Pt4InTe7 [P-3m1], no spin | r2SCAN+rVV10 | formation enthalpy -0.45 eV atom⁻¹